Simulation summary

According to r²SCAN+SOC, monoclinic Ir₄Zr₄Si₃Ge (Pm) (-1.5% uniaxial strain along [100]) has a N(E) within ~0.4 eV of E_F of 0.510 states/eV per atom. According to WC, Ag3BiSe4 (Fmm2) has a N(E) within ~0.4 eV of E_F of 0.600 states/eV per atom. According to rev-vdW-DF2, C3Te2 (Cmce) (at 4 GPa) has a N(E) within ~0.4 eV of E_F of 0.420 states/eV per atom. According to BEEF-vdW, WReS2Te2 (Cm) (at 2 GPa) has a N(E) within ~0.4 eV of E_F of 0.223 states/eV per atom. According to r²SCAN+D3(BJ), Ruddlesden–Popper bilayer strontium ruthenate (I4/mmm) (+2% biaxial strain in the (110) plane, other dimensions held) has a N(E) within ~0.4 eV of E_F of 0.272 states/eV per atom, a spin polarization near the Fermi level of -81.16 % and a maximum site-projected spin moment of 1.272 μB. According to r²SCAN, tetragonal Fe₃Pt₄Co (I4/mmm) (remark: not the ground state) has a N(E) within ~0.4 eV of E_F of 0.579 states/eV per atom, a spin polarization near the Fermi level of -35.45 %, an arithmetic mean of the Voigt and Reuss shear moduli of 89.17 GPa, a modulus of elasticity (Hill average) of 235.1 GPa, a highest Gamma-point phonon wavenumber of the calculated cell of 264.4 cm-1 and a maximum site-projected spin moment of 3.415 μB. At the r²SCAN level, triclinic WMoZr₁₀ (P1̄) shows a N(E) within ~0.4 eV of E_F of 1.245 states/eV per atom. According to HSE, NiPtTe10 (C2/m) (-1% biaxial strain in the (001) plane) has a N(E) within ~0.4 eV of E_F of 0.291 states/eV per atom. According to r²SCAN, trigonal Zr₃CN₂ (P3̄m1) has a N(E) within ~0.4 eV of E_F of 0.273 states/eV per atom and an energy relative to the P6̄m2 ordering of -2.538 meV/atom. At the GGA-PBEsol level, tetragonal In₃Rh (P4₂/mnm) shows a N(E) within ~0.4 eV of E_F of 0.317 states/eV per atom. According to GGA-PBEsol, tetragonal AlW₂Nb (P4/mmm) (P4/mmm order with 67% unlike pairs) has a N(E) within ~0.4 eV of E_F of 0.753 states/eV per atom and an energy relative to the I4/mmm ordering of -64.47 meV/atom. At the LDA level, monoclinic manganese ditelluride (C2/m) shows a N(E) within ~0.4 eV of E_F of 0.727 states/eV per atom, a spin polarization near the Fermi level of -11.87 % and a maximum site-projected spin moment of 3.131 μB. In the lab, MnTe2 (cubic, Pa-3) shows an ordered moment of 5 μB (for Mn, 4.2 K). At the GGA-PBEsol level, orthorhombic IrUGe₂ (Immm) shows a N(E) within ~0.4 eV of E_F of 1.606 states/eV per atom, a spin polarization near the Fermi level of 69.93 % and a maximum site-projected spin moment of 1.988 μB. According to GGA-PBEsol, trigonal PbCuF₆ (P3̄) (remark: doubtful) has a N(E) within ~0.4 eV of E_F of 0.225 states/eV per atom, a spin polarization near the Fermi level of -46.23 %, a maximum site-projected spin moment of 0.684 μB and an energy relative to the R3̄ ordering of 24.91 meV/atom. At the LDA level, monoclinic MnN₂Se₂ (C2/m) (spins 120° spiral) shows a N(E) within ~0.4 eV of E_F of 0.422 states/eV per atom and a maximum site-projected spin moment of 2.612 μB. According to r²SCAN, monoclinic Ga₁₀Cu₃FeBa₂ (Cm) has a N(E) within ~0.4 eV of E_F of 0.362 states/eV per atom. According to r²SCAN+rVV10, tetragonal Mn₄V₂GeSi (P4/mmm) (P4/mmm order with 33% unlike pairs) has a N(E) within ~0.4 eV of E_F of 0.920 states/eV per atom. At the HSEsol level, hexagonal Mo₆HfP₄ (P6̄m2) (at 6 GPa) shows a N(E) within ~0.4 eV of E_F of 0.453 states/eV per atom. At the GGA-PBEsol level, Cu2ZnGaTe4 (Fmm2) shows a N(E) within ~0.4 eV of E_F of 0.411 states/eV per atom. At the HSE level, monoclinic Mn₆WMo₂Si₃ (C2/m) shows a N(E) within ~0.4 eV of E_F of 0.150 states/eV per atom. According to GGA-PBEsol, TaNb2Mo13 (P4/mmm) (remark: doubtful) has a N(E) within ~0.4 eV of E_F of 0.486 states/eV per atom. At the HSE level, tetragonal Ir₄NbMg₃ (P4/mmm) shows a N(E) within ~0.4 eV of E_F of 0.215 states/eV per atom. According to GGA-PBEsol, tetragonal AuAgCo₄Zr₆ (I4/mmm) has a N(E) within ~0.4 eV of E_F of 1.108 states/eV per atom. At the r²SCAN level, monoclinic Co₅RuMoW (C2) (-1.6% uniaxial strain along [010]) shows a N(E) within ~0.4 eV of E_F of 0.839 states/eV per atom, a strain energy per atom of 4.088 meV/atom and a σ (uniaxial, tension positive) of -7.035 GPa. At the LDA (VWN) level, MnFe2Si (P4/mmm) (spins parallel) shows a N(E) within ~0.4 eV of E_F of 0.812 states/eV per atom, a spin polarization near the Fermi level of 73.09 % and a maximum site-projected spin moment of 2.450 μB. At the BLYP level, orthorhombic VNbIr₂O₈ (Pmmm) shows a N(E) within ~0.4 eV of E_F of 0.492 states/eV per atom, a spin polarization near the Fermi level of 25.78 % and a maximum site-projected spin moment of 0.899 μB. According to HSE, trigonal VZr₂Hf₃N₆ (P3m1) (-1% biaxial strain in the (0001) plane) has a N(E) within ~0.4 eV of E_F of 0.275 states/eV per atom, a strain energy per atom of 4.482 meV/atom and an avg. in-plane stress (+ = tension) of -6.664 GPa. At the r²SCAN level, monoclinic TaTiO₄ (P2/c) shows a N(E) within ~0.4 eV of E_F of 0.278 states/eV per atom, a spin polarization near the Fermi level of 93.93 % and a maximum site-projected spin moment of 0.710 μB. At the GGA-PBEsol level, cubic Sn₃Np (Pm3̄m) (+1.5% biaxial strain in the (001) plane) shows a N(E) within ~0.4 eV of E_F of 1.679 states/eV per atom, a maximum site-projected spin moment of 3.832 μB, a strain energy per atom of 3.692 meV/atom and an avg. in-plane stress (+ = tension) of 1.550 GPa. In experiments on unstrained Sn3Np (AuCu3 type, Pm-3m), the ordered moment is 0.3 μB (for Np, Mössbauer resonance). At the MS0 level, orthorhombic IrRuLaAsP (C222) shows a N(E) within ~0.4 eV of E_F of 0.453 states/eV per atom. At the HISS level, rhombohedral Ti₃Y₅N₈ (R3̄m) (+1.6% uniaxial strain along [1-100]) shows a N(E) within ~0.4 eV of E_F of 0.217 states/eV per atom, a strain energy per atom of 3.616 meV/atom and a σ (uniaxial, tension positive) of 5.837 GPa. At the OFR2 level, hexagonal Mg₂NbZr₃C₂ (P6̄m2) shows a N(E) within ~0.4 eV of E_F of 0.678 states/eV per atom.